At the r²SCAN+U+rVV10 level, Rb2CoMnBr6 [P-1] shows a distance between the nearest cobalt and bromine atoms of 2.59 Å, a distance between the nearest manganese and bromine atoms of 2.66 Å and a distance between the nearest rubidium and bromine atoms of 3.45 Å.
At the r²SCAN+U+rVV10 level, CsKMnI4 [P2_1/m] shows a distance between the nearest manganese and iodine atoms of 2.69 Å, a distance between the nearest potassium and iodine atoms of 3.49 Å and a distance between the nearest cesium and iodine atoms of 3.75 Å.